Computed values

compound  symmetry  case  method  remark  result
oxygen vacancy in amorphous InGaZnO4  -  site-averaged  DD-PBE0 + transition-state theory with r²SCAN prefactors  a learned potential made the glass; not checked against measurements  lg(k/s⁻¹) of lowest-barrier vacancy hopping at 100 °C in charge state +2 4.2; lg(k/s⁻¹) of lowest-barrier vacancy hopping at 250 °C in charge state +2 6.8; lg(k/s⁻¹) of lowest-barrier vacancy hopping at 400 °C in charge state +2 8.2
InN  -  Ru_In  HSE06  an unsure finite-size correction; this method missed its lab check on levels  zero-phonon transition energy for electron capture by the q = +3 defect 0.37 eV; Franck-Condon shift dFC for capture of an electron by a center of charge +3 0.31 eV; average phonon energy ⟨ħω⟩ for electron trapping at a defect of charge +3 74 meV; lower bound on the Huang–Rhys factor S for electron capture in charge state +3 4.2; classical activation energy for non-radiative electron capture by a centre of charge +3 0.00 eV
CH3I adsorbed on the Al/Ir-terminated IrAl(110) surface  -  -  r²SCAN+rVV10//rev-vdW-DF2  the same calculation in rev-vdW-DF2 missed its lab check on binding energies  Gibbs adsorption energy within the harmonic approximation at 200 °C and 10 Pa 0.05 eV; Gibbs adsorption energy within the harmonic approximation at 300 °C and 10 Pa 0.28 eV; Gibbs adsorption energy within the harmonic approximation at 400 °C and 10 Pa 0.50 eV
gas-to-solid reaction forming one TiSi(s) from TiCl4(g) and 3 SiH3N(CH3)2(g), with 3 HN(CH3)2(g), 2 SiCl2(g) and 3 H2(g) as by-products  -  -  CCSD(T) with measured sublimation enthalpies and rev-vdW-DF2's formation energy of the solid  -  enthalpy change of the reaction at 298 K 3.38 eV
dissociation of adsorbed CH3C(CH2)(CH3)N into adsorbed CH3C(CH2)CH3 and N on Mo(111)  -  -  harmonic transition-state theory on r²SCAN+rVV10//rev-vdW-DF2  the same calculation in rev-vdW-DF2 missed its lab check on barriers  decadic logarithm of the forward rate coefficient in s⁻¹ at 200 °C 8.4; decadic logarithm of the forward rate coefficient in s⁻¹ at 300 °C 9.3; decadic logarithm of the forward rate coefficient in s⁻¹ at 400 °C 9.9; lg(k_rev/s⁻¹) at 300 °C, site-normalised, unit coverages 3.1
atomic O adsorbed on α-cristobalite SiO2(101) with 4.9 Cl per nm²  -  0.61/nm² coverage  r²SCAN+rVV10  not checked against measurements; at best metastable, as a reacted form is lower in r2SCAN+rVV10; a bond of the surface opens  E_slab+ads − E_slab − E_ads,free -0.90 eV; adsorption energy relative to ½ O2 1.93 eV
atomic H adsorbed on fluorinated anatase TiO2(001), with 4.7 terminal F per nm²  -  0.78/nm² coverage  r²SCAN+rVV10  not checked against measurements; a self-trapped state could be lower; the gap nearly closes, so it's sensitive to the cell and method; distant slab atoms move, so it may depend on the cell's size; the real surface's reconstruction is left out  E_slab+ads − E_slab − E_ads,free -2.03 eV; adsorption energy relative to ½ H2 0.31 eV
N vacancy near the interface of Al0.25Ga0.75N strained in-plane to the GaN(0001) lattice  -  1.6 Å into the Al0.25Ga0.75N from interface 2, the N face, (000-1), of GaN against Al0.25Ga0.75N, at a site bonded to 1 Al + 3 Ga  HSE06  one site in one model; this method missed its lab check  effective Hubbard correlation energy U of the defect at charge +2 -0.10 eV; effective Hubbard correlation energy U of the defect at charge +1 2.73 eV; effective Hubbard correlation energy U of the defect at charge 0 0.15 eV
C11b MoSi2 (112)[1-10] symmetric tilt grain boundary containing interstitial B  -  area per solute atom of 0.82 nm²  r2SCAN  not checked against measurements  Rice-Wang ΔW_sep per solute, most favorable free-surface site on either side of the fracture (< 0 embrittling) -0.67 eV; change in work of separation per unit area (solute at its most stable site on either fracture surface) -0.13 J/m^2; free-surface segregation energy ΔE_seg^FS in MoSi2, relative to the solute on an interstitial bulk site, for the most stable site on either fracture surface (negative = segregation favored) -2.38 eV
Si₂Ge-back-bonded Ge dangling bond near the interface of SiO2 with strain-free Si0.75Ge0.25(001)  -  at a depth of 0.9 Å in the Si0.75Ge0.25 from interface 1  HISS  one site in one model; the same calculation in HSE06 failed its lab check on Si and SiC  effective Hubbard correlation energy U of the defect at charge 0 0.96 eV
CpH adsorbed on Hf/N-terminated HfN(100)  -  -  r²SCAN+rVV10//rev-vdW-DF2  the same calculation in rev-vdW-DF2 missed its lab check; the program warned about an electronic state  chemisorption or physisorption energy (negative if bound) -2.26 eV; ΔE_form (ref. CH4(g) and H2(g)) 4.50 eV
a-In-Zn-O (cation ratio In:Zn = 1:2)  -  O atom (bonded to 3 In and 1 Zn; to 2 In and 1 Zn without the defect; 2.65 Å from the defect) at an O vacancy (charge +2; the missing O was bonded to 2 In and 2 Zn; nearest metals In at 2.2 Å, Zn at 2.3 Å, Zn at 2.4 Å, In at 2.6 Å and Zn at 3.4 Å)  LAK on r²SCAN geometries  such values missed their lab check; a learned potential made the glass; includes a lasting rearrangement of the glass  ¹⁷O QCC (C_Q) -2.19 MHz
monoclinic (P21/c) HfO2  -  clamped to the polar phase's (111) plane at -2% biaxial strain, in its own lowest orientation  r²SCAN+rVV10  the monoclinic phase is strongly distorted  effective CN of Hf 6.4; d_mean(Hf), bond length 2.109 Å; effective CN of O 3.3; d_mean(O), bond length 2.113 Å
Cu2O(100) with 5.6 bridging OH/nm² (model of native copper oxide)  -  reaction O-H* + HfCl4 → O-HfCl3* + HCl at a full inhibitor layer of acetylacetone (enol) (bound by Hacac + OH* → C5H7O2* + H2O; 2.8 per nm²), 1.43 nm² surface unit cell, gas-phase pressure of 10 Pa  transition-state theory on HSE06-D3(BJ)//r²SCAN+rVV10  not checked against measurements; with estimated vibrations  log10 of net reaction events per site per second at 150 °C, disregarding competing reactions -7.0; log10 of net reaction events per site per second at 250 °C, disregarding competing reactions -5.8; log10 of net reaction events per site per second at 350 °C, disregarding competing reactions -4.9
gas-phase DI channel e⁻ + SnCl(NH2)2 → 2e⁻ + Sn(NH2)2⁺ + Cl  -  -  ωB97M-V//ωB97X-D3(BJ)  not checked against measurements  thermochemical threshold at 0 K 10.56 eV
cubic Al3Sc  Pm-3m, No. 221  W_Sc  PBEsol  not checked against measurements  relative formation energy of W (most stable site = 0) under extreme Al-rich conditions, at which a native defect forms at no energy cost 0.00 eV; relative formation energy of W (most stable site = 0) under extreme Sc-rich conditions, at which a native defect forms at no energy cost 1.80 eV; formation energy above that of the most favorable W site, for chemical potentials at the middle of their allowed range 0.12 eV
intermediate IM2 in the Ge-Sn bond-breaking reaction of OH⁻(aq) with the GeSn model cluster GeF3-SnH3  -  3 further explicit waters, etchant at 1 mol/L, associative path; at this point: with the bond broken and a new group on the center  ωB97M-V/SMD//B3LYP-D4  -  IAO charge on the central Ge atom 1.89 e; leaving Sn atom charge (IAO) -0.15 e
a-In-Zn-O (In:Zn = 1:5) containing an F_i defect  -  fluoride bridging three Zn atoms when the charge is -1, Zn–F bonds 1.95 Å, 2.04 Å and 2.10 Å long, EF at the conduction band bottom, F chemical potential taken from ½F2  DD-PBE0  a learned potential made the glass; not checked against measurements; one site in one model  defect formation energy E^f[X^q] for q = -1 -2.92 eV
one Ca atom on free-standing monolayer 1H-TaS2 with one S vacancy in the upper face  -  at the transition state for passing through  rev-vdW-DF2  -  deformation energy of the sheet 5.10 eV
gaseous MoCl4(NCMe)2  -  name: bis(acetonitrile)tetrachloromolybdenum  ωB97M-V//ωB97X-D3(BJ)  -  weight of Mo-centered 4d orbitals in the vertical-ionization hole orbital 63 %; weight of Cl-centered 3p orbitals in the vertical-ionization hole orbital 30 %; weight of C-centered 2p orbitals in the vertical-ionization hole orbital 5 %; root-mean-square orbital radius r_rms of the electron removed by vertical ionization 1.8 Å
intermediate minimum on the potential energy surface for the gas-phase ligand exchange SiF4 + AlH(CH3)2 → SiHF3 + Al(CH3)2F  -  singlet spin state, old bonds retained alongside the new  ωB97X-D3(BJ)  -  Al–F distance (bond formed in the reaction) 1.90 Å; MBO of the Al–F bond that forms in the reaction 0.46
amorphous SiO2 with one OH group to six Si (modelled as Si36O75H6)  -  one HF molecule, at one cell's lowest site, centred 1.65 Å from the nearest atom of the undisturbed glass, closest contact H to O 1.55 Å  r²SCAN+rVV10  not checked against measurements; the glass is a bond-switching model  solution energy (relative to the free gas, negative if bound) -0.73 eV; zero-point vibrational energy (ZPVE) correction to the solution energy 0.08 eV
surface reaction Rh(CH2CHCH2)(ads) + O(ads) → Rh(CH2CHCH)(ads) + OH(ads) on Rh(111)  -  -  harmonic transition-state theory on r²SCAN+rVV10//rev-vdW-DF2  the same calculation in rev-vdW-DF2 missed its lab check on barriers; the slab's lower magnetic state isn't used  common logarithm of the rate constant of the forward reaction in s⁻¹ per site, at 200 °C and unit coverages -0.7; common logarithm of the rate constant of the forward reaction in s⁻¹ per site, at 300 °C and unit coverages 1.6; common logarithm of the rate constant of the forward reaction in s⁻¹ per site, at 400 °C and unit coverages 3.2; lg(k_rev/s⁻¹) at 300 °C, site-normalised, unit coverages 1.1
gaseous As(SH)3⁺  -  doublet, cation of: tris(sulfanyl)arsine  ωB97X-D3(BJ)  -  Hirshfeld atomic charge of As 0.38 e; Hirshfeld fragment charge per hydrosulfido ligand 0.21 e; Hirshfeld Nα − Nβ for the As atom 0.40; Hirshfeld spin population on each sulfanyl ligand 0.20